{"formula": "strontium calcium orthosilicate", "sg": "Cmcm", "xc": "DFT (PBEsol)", "electron effective mass [m0]": 0.57}
{"formula": "H4NiNBr3", "sg": "P63", "xc": "DFT (r2SCAN)", "remark": "doubtful", "electron effective mass [m0]": 5.50}
{"formula": "C2I4O2Pt2", "sg": "C2/c", "case": "(010) in-plane biaxial strain of +0.8%", "xc": "rev-vdW-DF2", "remark": "doubtful", "electron effective mass [m0]": 2.22}
{"formula": "Cd4Se3Te", "sg": "Cm", "case": "-1.2% biaxial strain in the (100) plane", "xc": "DFT (r2SCAN)", "electron effective mass [m0]": 0.09}
{"formula": "ZnWSe4", "sg": "Cc", "xc": "AK13", "electron effective mass [m0]": 0.73}
{"formula": "GaSF", "sg": "P3m1", "case": "at 2 GPa", "xc": "r²SCAN+D3(BJ)", "electron effective mass [m0]": 0.28}
{"formula": "Sb4S3Se3", "case": "two-dimensional crystal, biaxially strained in plane by +4%", "xc": "DFT (r2SCAN)", "electron effective mass [m0]": 0.19}
{"formula": "InSbS3", "sg": "P3m1", "case": "lattice parameters set to InSbSe3 values", "xc": "rVV10", "electron effective mass [m0]": 0.32}
{"formula": "BaLaFeSbO6", "sg": "Cm", "xc": "DFT (r2SCAN)", "electron effective mass [m0]": 0.47}
{"formula": "P2-NaCoO2", "sg": "P63/mmc", "xc": "DFT (PBEsol)", "electron effective mass [m0]": 1.05}
{"formula": "CaSn2S3", "sg": "I4/mmm", "xc": "WC", "remark": "doubtful: the gap is so narrow that the bands may be inverted", "electron effective mass [m0]": 0.08}
{"formula": "strontium monoxide", "sg": "P63/mmc", "experiment": "SrO (Fm-3m): electron mass 0.77 m_e (polaron, Hall mobility)", "xc": "DFT (r2SCAN)", "electron effective mass [m0]": 0.72}
{"formula": "Sc2GaAl2N5", "sg": "I-4m2", "xc": "mBJ", "electron effective mass [m0]": 1.06}
{"formula": "GaAl3P4", "sg": "Amm2", "xc": "hybrid DFT (HSE06)", "remark": "doubtful", "electron effective mass [m0]": 0.35}
{"formula": "C14H22CuN4", "sg": "P-1", "xc": "HSE06+D3(BJ)", "remark": "doubtful: the cell isn't fully relaxed", "electron effective mass [m0]": 5.98}
{"formula": "HfSn2S6", "sg": "C2/m", "xc": "rev-vdW-DF2", "electron effective mass [m0]": 0.67}
{"formula": "Rb2K2AgAuAs2", "sg": "Pm", "xc": "DFT (r2SCAN)", "electron effective mass [m0]": 0.40}
{"formula": "AgZn2AlTe4", "sg": "I-42m", "xc": "vdW-DF-cx", "electron effective mass [m0]": 0.09}
{"formula": "SnZrTi2O8", "sg": "P422", "xc": "DFT (PBEsol)", "electron effective mass [m0]": 0.55}
{"formula": "LiBi2NbO6", "sg": "P21/c", "xc": "r²SCAN+D3(BJ)", "electron effective mass [m0]": 0.70}
{"formula": "InAl4P4Sb", "sg": "R3m", "xc": "hybrid DFT (HSE06)", "electron effective mass [m0]": 0.34}
{"formula": "rocksalt rubidium fluoride", "sg": "Fm-3m", "case": "uniaxial strain ε = -1% along [001]", "xc": "vdW-DF-C09", "electron effective mass [m0]": 0.46}
{"formula": "Ga2Te2S3", "sg": "C2/m", "xc": "PBEsol+D3", "remark": "doubtful: it relaxed to a cell whose proportions differ from the given one's by over 8%", "electron effective mass [m0]": 0.30}
{"formula": "AgAlClBr3", "sg": "P1", "xc": "hybrid DFT (HSE06)", "electron effective mass [m0]": 0.43}